Simulation summary

Within SevenNet-l3i5 (machine-learned potential), Fe3Si4 in C2/m is found to have an enthalpy of formation of -0.38 eV/atom.
Within r²SCAN, Ag4ZnCdGe2Se6Te2 in Pm is found to have an enthalpy of formation of -0.28 eV/atom.
As2Ba2BiPd4Sb in Cmcm was studied in PET-OMat-S (machine-learned potential), where its enthalpy of formation equals -0.72 eV/atom.
BiO4Ru in P2_1/c was studied in MACE-MPA-0 (machine-learned potential), where its enthalpy of formation equals -1.22 eV/atom.
Within PBEsol, MnFe3Au8Zn4 in Pm-3m is found to have an enthalpy of formation of -0.02 eV/atom.
MoNi2Ti3 in P4/mmm was studied in PET-OMat-S (machine-learned potential), where its enthalpy of formation equals -0.31 eV/atom.
Within PBEsol, ScTaRuFe in F-43m is found to have an enthalpy of formation of -0.40 eV/atom.
CdGeO4Zn in Cm was studied in HSE06, where its enthalpy of formation equals -1.42 eV/atom.
Al4Ru5Ti in P4/mmm was studied in PBEsol, where its enthalpy of formation equals -0.67 eV/atom.
AgCuLa2 in Pmn2_1 was studied in SevenNet-0 (machine-learned potential) (remark: doubtful: it relaxed to a cell whose proportions differ from the given one's by over 8%), where its enthalpy of formation equals -0.21 eV/atom.
Within HSE06, Co2Si3V in R3m (remark: doubtful: it includes the strain energy of another functional's geometry) is found to have an enthalpy of formation of -0.32 eV/atom.
Within rev-vdW-DF2, a 2D slab of GaIn3S2Se2 in Pm (thickness 1 layer) is found to have an enthalpy of formation of -0.50 eV/atom.
Within vdW-DF3-opt2, PSSb2Sc4 in Cmmm is found to have an enthalpy of formation of -1.32 eV/atom.
H6LiMnRb2 in P-3m1 was studied in rSCAN (remark: doubtful: it includes the strain energy of another functional's geometry), where its enthalpy of formation equals -0.30 eV/atom.
Within LDA, Y3PdAl3Si2 in P-62m (remark: doubtful: it includes the strain energy of another functional's geometry) is found to have an enthalpy of formation of -0.86 eV/atom.
Within r²SCAN+D3(BJ), a 2D slab of S2Sb2Te in R-3m (thickness 1 layer) is found to have an enthalpy of formation of -0.13 eV/atom.